HSE predicts that Cs₂FO₄SrTa [No. 63] has a calculated smallest direct gap of 5.74 eV.
HSE gives GeHfPt [No. 186] a calculated smallest direct gap of 0.95 eV and a calculated energy gap including spin-orbit interaction of 0.63 eV.
HSE predicts that AgBi₅O₁₈Ta₄ [No. 8] has a calculated smallest direct gap of 4.14 eV, a calculated energy gap including spin-orbit interaction of 3.55 eV, a density of 9.32 g/cm³ and an energy above the convex hull of competing phases of 20 meV atom⁻¹.
HSE predicts that cubic CuFe2O4 [Fd-3m] has a calculated smallest direct gap of 2.01 eV.
HSE gives B₃Bi₂Br₃ [No. 140] a calculated smallest direct gap of 2.04 eV.
HSE predicts that neodymium aluminum oxide [No. 74] (remark: 4f levels left out) has a calculated smallest direct gap of 5.27 eV and a calculated energy gap including spin-orbit interaction of 5.19 eV.
HSE gives AcS₃Y [No. 62] a calculated smallest direct gap of 3.48 eV and a calculated energy gap including spin-orbit interaction of 3.44 eV.
r2SCAN+rVV10 predicts that Cs2AgTaTe4 [Fddd] has a calculated smallest direct gap of 1.88 eV.